Calculated properties

Within r²SCAN, AlO$_{4}$Os [C2/m] is found to have a shear modulus of 127 GPa and a Young's modulus of 322 GPa.